Calculated properties

With DFT (r2SCAN), we obtain for diffusion of the pair of substitutional Cu and a vacancy on Ti sites along the Σ5 (310)[001] symmetric tilt grain boundary in rock-salt TiN (remark: not checked against measurements) a segregation energy relative to the same defect in bulk TiN (negative = favourable) of -1.55 eV.